Calculated properties

(101) surface of α-cristobalite SiO2 with 4.9 Q³ silanols per nm², reaction Zr-O-H* + TiCl4 → Zr-O-TiCl3* + HCl (next cycle's ligand exchange; following O-H* + ZrCl4 → O-ZrCl3* + HCl and then O-ZrCl3* + H2O → O-ZrCl2(OH)* + HCl and then O-ZrCl2(OH)* + H2O → O-ZrCl(OH)2* + HCl and then O-ZrCl(OH)2* + H2O → O-Zr(OH)3* + HCl; the grafted Zr is bonded to one O and one OH of the surface), 1.63 nm² supercell | HSE06-D3(BJ)//r2SCAN+rVV10 (remark: r2SCAN+rVV10 missed its lab check on barriers; other bonds change too) | activation energy E_a measured from the adsorbed state: 1.23 eV | ΔE_TS (vs. separated reactants): -0.33 eV | backward activation energy from the adsorbed product complex: 0.25 eV | overall activation energy (maximum energy increase from any state to any later state, including desorption): 1.24 eV
tetragonal (P42/nmc) HfO2:Lu with Lu at a cation-site fraction of 6.25% and compensating V_O at an O-site fraction of 1.56%, epitaxial constraint: polar phase (001), biaxial strain +2%, orientation of lowest energy for this phase, 1 SQS, Hf30Lu2O63 | DFT-PBEsol (remark: not checked against measurements; the tetragonal cell is distorted, and is tetragonal only on average) | calculated energy band gap (counting any defect levels): 4.34 eV
hexagonal La2O3, Si-Ge pair (SiLa–GeLa), charge 0, atom: Ge with 3 O at 1.90 to 2.11 Å, part of the defect | DFT (r2SCAN) | net Bader charge on Ge in the ground state: 1.24 e
GaN, N-N pair (N_i–N_i), charge +1, C1 symmetry, atom: one of the defect's two N, with 2 N and 1 Ga as neighbours | DFT (r2SCAN) | Einstein frequency along the stiffest axis (all other atoms fixed): 1046 cm⁻¹ | second-highest vibrational wavenumber from the single-atom partial Hessian (all other atoms frozen): 862 cm⁻¹ | ν̃_E (softest axis, all other atoms fixed): 334 cm⁻¹
clean surface of Al2O3 in the amorphous phase, C atom (bonded to 3 H and N; one of 2 alike) of intact adsorbed HNMe2, θ = 0.90 nm⁻² | HSE06 ΔSCF on r2SCAN+rVV10 geometries (remark: not checked against measurements; one small patch, and a learned potential made the glass) | C 1s binding energy shift with respect to C bonded to 3 H and N in gas-phase dimethylamine: 0.93 eV
reaction Ni(iPr-amd)2* → Ni(CH3CH(CH3)NC(CH2)NCH(CH3)CH3)(iPr-amd)* + H* on Ni/Si-terminated NiSi(111) precovered with 3.9 I per nm², 1.54 nm² cell, iPr-amd: N,N'-diisopropylacetamidinate | rev-vdW-DF2 (remark: the barrier may be too high, as the path starts above the reactants' lowest state) | d_TS(C-H), breaking bond: 1.88 angstrom | magnitude of the imaginary vibrational wavenumber at the saddle point, slab kept rigid: 430 cm⁻¹ | net atomic Bader charges summed over the adsorbate in the transition state: -0.31 e | ΔZPE‡ (forward): -0.21 eV
MgZnSe2 (P-4m2), interstitial O, an ordered alloy | DD-RSH-CAM (remark: a lower state may be missing; this method missed its lab check) | q_max (stable charge states): 1 e | lower limit of the stable charge states: -2 e
a-ZnSnO3, one H2 molecule, closest guest–host pair H···O at 1.68 Å, in one cell's bottleneck centred 1.66 Å from the nearest atom of the glass without the guest | r2SCAN+rVV10 (remark: not checked against measurements; a learned potential made the glass; for the intact gas, which may also react with the glass; the gas reacts beyond the saddle; the energy may include a settling of the glass; a lower path may be missing) | activation energy of permeability (peak of the lowest-barrier path across the glass, gas-phase reference): 1.83 eV | ZPVE contribution to the permeation energy barrier: 0.17 eV